First-principles data

At the transition-state theory on r2SCAN+rVV10 level, the etch step (*O)3SiF + HF(g) + H2O(g) → (*O)2SiF2 + *OH + H2O(g) (HF breaking the Si-O back bond, with H2O as the proton's relay) on a-SiO2 with 4.1 OH/nm² (starting geometry around one Si atom: Si-F bond of 1.58 Å, Si-O bonds of 1.60, 1.61 and 1.63 Å, in a cell of 1.45 nm²) (remark: this method missed its lab check on barriers; one patch of a glass that a learned potential made; one site of one small amorphous model; the reference surface relaxed to a lower form; the surface is metastable, as it has a lower form) shows a log10(k/s⁻¹) from the adsorbed state at 25 °C of -2.4, a log10(k/s⁻¹) from the adsorbed state at 250 °C of 3.4 and a log10(k/s⁻¹) from the adsorbed state at 600 °C of 6.4.
At the transition-state theory on rev-vdW-DF2//r2SCAN+rVV10 level, the reaction SiH2Cl2(g) → SiH2Cl* + Cl* (dissociative adsorption) at neighbouring atoms of two dimers in one row (bare Si and bare Si) on otherwise H-terminated Si(001)-(2×1) (2.36 nm² surface cell) (remark: r2SCAN+rVV10 missed its lab check on barriers) shows a log10(k/s⁻¹) from the adsorbed state at 800 °C of 11.3 and a log10(k/s⁻¹) from the adsorbed state at 1000 °C of 11.4.
According to transition-state theory on rev-vdW-DF2//r2SCAN+rVV10, the reaction SiH3Cl(g) → SiH2Cl* + H* (dissociative adsorption) at the two atoms of one dimer (bare Ge and bare Ge) on otherwise H-terminated Si(001)-(2×1) (2.36 nm² surface cell) (remark: r2SCAN+rVV10 missed its lab check on barriers) has a log10(k/s⁻¹) from the adsorbed state at 800 °C of 10.1.
According to transition-state theory on RPBE//r2SCAN+rVV10, the reaction O-H* + O-SiH2(NEt2)* → (O)2SiH2* + HNEt2 (later ligand exchange; following O-H* + SiH2(NEt2)2 → O-SiH2(NEt2)* + HNEt2; the grafted Si is bonded to one O of the surface) on α-phase Al2O3(0001) surface after hydroxylation, with an areal density of bridging OH of 15.3 nm⁻² (1.37 nm² surface cell) (remark: r2SCAN+rVV10 missed its lab check on barriers; a higher saddle may lie on the way) has a log₁₀ of the first-order rate constant for barrier crossing at 100 °C, in s⁻¹ of -0.3, a log₁₀ of the first-order rate constant for barrier crossing at 200 °C, in s⁻¹ of 2.3, a log₁₀ of the first-order rate constant for barrier crossing at 300 °C, in s⁻¹ of 4.0 and a log₁₀ of the first-order rate constant for barrier crossing at 400 °C, in s⁻¹ of 5.2.
At the transition-state theory on rev-vdW-DF2//r2SCAN+rVV10 level, the reaction O-H* + HfCl4 → O-HfCl3* + HCl (first ligand exchange) on Ge(100)-(2×1):OH,H with one OH and one H per dimer and the OH groups aligned along one side of the row (1.28 nm² surface cell) (remark: r2SCAN+rVV10 missed its lab check on barriers) shows a log10(k/s⁻¹) from the adsorbed state at 100 °C of 3.4, a log10(k/s⁻¹) from the adsorbed state at 200 °C of 5.4, a log10(k/s⁻¹) from the adsorbed state at 300 °C of 6.8 and a log10(k/s⁻¹) from the adsorbed state at 400 °C of 7.7.
According to transition-state theory on HSE06-D3(BJ)//r2SCAN+rVV10, the reaction O-H* + HfBr4 → O-HfBr3* + HBr (first ligand exchange) on hydroxylated monoclinic HfO2(-111) with 2.3×10¹⁴ cm⁻² terminal and 2.3×10¹⁴ cm⁻² bridging OH groups (1.31 nm² surface cell) (remark: r2SCAN+rVV10 missed its lab check on barriers; a lower path may exist; other bonds change too; the products lie above the transition state) has a log10(k/s⁻¹) from the adsorbed state at 100 °C of 2.8, a log10(k/s⁻¹) from the adsorbed state at 200 °C of 4.9, a log10(k/s⁻¹) from the adsorbed state at 300 °C of 6.2 and a log10(k/s⁻¹) from the adsorbed state at 400 °C of 7.2.
According to transition-state theory on HSE06-D3(BJ)//r2SCAN+rVV10 with a ωB97M-V cluster correction, the etch step (*N)ZrF3 + HF(g) → *NH + ZrF4(g) (HF breaking the last Zr-N back bond; once the site has reacted with 2 HF; Zr in place of the reacting Si atom; the site also has a dative bond to *NH2) on β-Si3N4(0001) (NH2: 6.0 nm⁻², NH: 6.0 nm⁻²) (1.50 nm² surface cell) (remark: r2SCAN+rVV10 missed its lab check on barriers; a lower adsorbed state, with the proton already passed, may exist; the products lie above the transition state) has a log10(k/s⁻¹) for barrier crossing from the adsorbed state at 25 °C of -4.7, a log10(k/s⁻¹) for barrier crossing from the adsorbed state at 250 °C of 2.7 and a log10(k/s⁻¹) for barrier crossing from the adsorbed state at 600 °C of 6.6.